Simulation summary

crystal & symmetry & system & functional & result \\
\hline
hexagonal HgO & - & - & r2SCAN+rVV10 shifted to the HSE06 gap & calculated onset above band gap 0.33 eV; onset of direct absorption at 10 per μm 3.66 eV; direct absorption at 589 nm 0.00 per μm; efficiency of an ideal solar cell 0.5 μm thick by direct absorption 7.6 % \\
Al4 Y5 & P2₁/c, No. 14 & - & r2SCAN & formation energy -0.39 eV per atom \\
Gd2Cu2O2SeS & P4mm & 155Gd Mössbauer spectrum & r2SCAN & mean isomer shift against a source in SmPd3 0.52 mm/s \\
antiperovskite Gd₃AlC & - & - & r2SCAN & field gradient Vzz (Gd) -43.2 ×10²¹ V/m²; field gradient's asymmetry (Gd) 0.00; quadrupole coupling size (Gd) 1327 MHz; highest NQR line (Gd) 664 MHz; field gradient Vzz (Al) -0.19 ×10²¹ V/m²; field gradient's asymmetry (Al) 0.00 \\
BaCaZnTe3 & Cmcm & - & r2SCAN+rVV10 & formation energy -1.51 eV per atom \\
V4PdPt5 & P4/mmm & - & r2SCAN & electrons per atom (filled shells, V 3d) 3.9; band centre from the Fermi level (filled shells, V 3d) -1.98 eV; electrons per atom (filled shells, Pd 4d) 9.3; band centre from the Fermi level (filled shells, Pd 4d) -2.63 eV; electrons per atom (filled shells, Pt 5d) 8.9; band centre from the Fermi level (filled shells, Pt 5d) -4.19 eV \\
Cs2 O3 Pu1 & Cmc2₁, No. 36 & - & r2SCAN & electron density of states mass 23 m_e; effective density of conduction states at 300 K 2.7e+21 per cm³; distance to the next conduction band of its spin 0.19 eV; distance to the conduction bottom of the other spin 0.00 eV; hole mass 4.8 m_e; hole density of states mass 11 m_e \\
Mg1 Mn3 P4 Ru3 & P6̄m2, No. 187 & - & r2SCAN & magnetic moment 0.00 μB per atom \\
Ca1 F4 K1 Rb1 & I4mm, No. 107 & - & r2SCAN & mean Bader basin volume (Rb) 26.5 Å³; mean Bader basin volume (K) 21.4 Å³; mean Bader basin volume (Ca) 11.0 Å³; mean Bader basin volume (F) 17.8 Å³ \\
In4 Zn3 & P6/mmm, No. 191 & - & r2SCAN & interband ε2 (0.5 eV) 125; interband ε2 (0.75 eV) 144; interband ε2 (1 eV) 83; interband ε2 (1.25 eV) 47; interband ε2 (1.5 eV) 32; interband ε2 (2 eV) 21 \\
BaPdZnAl & R3m & - & r2SCAN & daylight through a 10 nm film 51 %; width of hyperbolic range 0.00 eV; mean interband ε2 from 800 to 2500 nm 22 \\
CaMg2Pd2 & I4/mmm & - & r2SCAN & mean Bader charge (Ca) 1.43 e; mean Bader charge (Mg) 1.45 e; mean Bader charge (Pd) -2.16 e \\
MgZr2Ge2 & P4/mbm & - & r2SCAN & plasma frequency 1.68 eV; rms Fermi velocity 2.35 ×10⁵ m/s; resistivity times mean free path 45.1 ×10⁻¹⁶ Ω m²; lowest plasma frequency 1.56 eV; highest plasma frequency 1.90 eV; resistivity times mean free path along best axis 34.9 ×10⁻¹⁶ Ω m² \\
Nb2 Se4 Ta1 & C2/m, No. 12 & - & r2SCAN & shear modulus 58.6 GPa; Young's modulus 145 GPa; Poisson ratio 0.24; density 8.04 g/cm³; hydrostatic bulk modulus 92.5 GPa; universal anisotropy index 0.37 \\
Ca3Au2In9 & Immm & - & r2SCAN & electrons per atom (filled shells, Au 5d) 9.7; band centre from the Fermi level (filled shells, Au 5d) -4.95 eV; electrons per atom (filled shells, In 5s) 1.2; band centre from the Fermi level (filled shells, In 5s) -5.91 eV; electrons per atom (filled shells, In 5p) 2.4; band centre from the Fermi level (filled shells, In 5p) -3.11 eV \\
CmMnPO & P4/nmm & - & r2SCAN & formation energy -2.09 eV per atom \\